At the scalar-relativistic LDA level, a pair of neutral Be and Ir atoms in vacuum (lowest state found, E(AB) − E(A) − E(B)) (remark: not checked against measurements) shows an interaction energy (0.15 Å apart) of 8962.7 eV, an interaction energy (0.2 Å apart) of 4939.2 eV, an interaction energy (0.25 Å apart) of 3013.7 eV, an interaction energy (0.3 Å apart) of 1973.3 eV, an interaction energy (0.35 Å apart) of 1343.5 eV and an interaction energy (0.4 Å apart) of 936.6 eV.